Crystal & Space group & Case & Functional & Result & measured \\
\hline
As$_{4}$Nb$_{3}$Te$_{4}$V & No. 5 & - & hybrid DFT (HSE06) & theoretical band gap 0.0 eV & - \\
Cd4SeSTe2 & Aem2 & - & DFT (r2SCAN) & G$_{Hill}$ 15.17 GPa; modulus of elasticity (Hill average) 41.14 GPa; Poisson's ratio (Voigt–Reuss–Hill average) 0.356; polycrystalline longitudinal sound velocity 3.518 km s⁻¹; polycrystalline shear wave velocity 1.665 km s⁻¹ & - \\
NiRu$_{7}$ & No. 225 & - & DFT (LDA) & atomic volume 13 Å^3/atom & - \\
Co2Au10InSn3 & Cm & spins ferromagnetic & DFT (LDA) & theoretical band gap 0.0 eV & - \\
Ti2Mg3Al3 & Pmmm & - & DFT (PBEsol) & formation enthalpy -0.2 eV atom⁻¹ & - \\
ClMnO$_{3}$ & No. 36 & at 4 GPa & HISS & theoretical direct gap E$_{g}$,dir 3.343 eV & - \\
CdNi$_{6}$Ta & No. 123 & - & hybrid DFT (HSE06) & density of electronic states g(E) within roughly 0.2 eV on either side of the Fermi level 0.288 states/eV per atom & - \\
AsGa$_{4}$N$_{2}$P & No. 156 & P3m1-type order, 30% pairs of dissimilar atoms & DFT (PBEsol) & density of electronic states g(E) within roughly 0.4 eV on either side of the Fermi level 0.089 states/eV per atom; energy difference ΔE with respect to the P3m1 arrangement having 40% dissimilar-atom pairs -8.712 meV/atom & - \\
stannite-type Cu$_{2}$SiTe$_{4}$Zn & - & (110) biaxial strain, ε$_{∥}$ = +3%, ε$_{⊥}$ = 0 & B3LYP & theoretical direct gap E$_{g}$,dir 1.178 eV & unstrained Cu2SiTe4Zn (tetragonal, I-42m): band gap = 1.47 eV \\
Ga$_{4}$MnPt$_{5}$ & No. 123 & - & DFT (r2SCAN) & formation enthalpy -0.6 eV atom⁻¹ & - \\
Pb$_{7}$Sc$_{3}$ & No. 65 & lattice parameters set to Gd$_{3}$Pb$_{7}$ values & DFT (r2SCAN) & density of electronic states g(E) within roughly 0.2 eV on either side of the Fermi level 0.573 states/eV per atom & - \\
Cd$_{2}$Hg$_{3}$S$_{3}$Se$_{2}$ & No. 44 & - & hybrid DFT (HSE06) & theoretical direct gap E$_{g}$,dir 0.742 eV & - \\